Computed values

## Rh$_3$LaBAs in Cmcm, No. 63
r2SCAN results
ε$_1$ at 633 nm: 5.5
ε″(633 nm): 19

## AuK$_2$OH in P2$_1$/m, No. 11
r2SCAN results
ΔE$_f$: -0.97 eV atom⁻¹

## GaZn$_2$La$_8$ in C2/m, No. 12
r2SCAN results
gallium 4s occupation number per atom: 1.2
band center ε_4s − E$_F$ of occupied Ga states: -5.94 eV
gallium 4p occupation number per atom: 2.1
band center ε_4p − E$_F$ of occupied Ga states: -1.46 eV

## KEr2Cu3Se5 in Cmcm
r2SCAN results
minimum Cu–Se interatomic distance: 2.41 Å
minimum Er–Se interatomic distance: 2.76 Å
minimum K–Se interatomic distance: 3.35 Å